Calculated properties

With LDA, we obtain for the neutral cadmium vacancy (VCd) (site 1 of 5) in Cd$_5$HgS$_6$ (space group Cm, no. 8) (24-atom cell) (remark: doubtful) a total spin moment m$_s$ of the cell of 0.289 μB and a largest local magnetic moment (spin contribution) of 0.080 μB.